According to r²SCAN, Br2ClK3 in P-3m1 has an atomic volume of 34.3 Å^3/atom.
According to DFT-LDA, NaCl-type tin arsenide (compare: structure) has a volume V calculated within the local density approximation (LDA) of 22.78 Å^3/atom and a formation energy in the local density approximation of -0.089 eV atom⁻¹.
According to r²SCAN, LiMg6O10ScZn2 in C2/m has a ρ of 4.26 g/cm3.
At the r²SCAN level, InLu3Pt2Y2 in Cmcm shows a calculated band-gap energy of 0.00 eV.
At the r²SCAN level, Ir2LaSi2 in I4/mmm shows a ΔE_f of -1.12 eV atom⁻¹.
According to r²SCAN, Pa2C2BrCl in P4mm has a ΔE_f of -1.21 eV atom⁻¹.
At the r²SCAN level, Ca2Ge4Mg4Sm in Immm (remark: 4f moments left out) shows a total magnetic moment per atom of 0.00 μB per atom.
According to r2SCAN+rVV10, marcasite-type NiSe2 in Pnnm has a ρ of 6.53 g/cm3, an E_hull (compound itself excluded from the hull) of 8 meV atom⁻¹ and a crystal binding energy relative to isolated atoms of 3.78 eV atom⁻¹. When it is measured, the density is 6.73 g/cm³ (marcasite, from X-ray cell).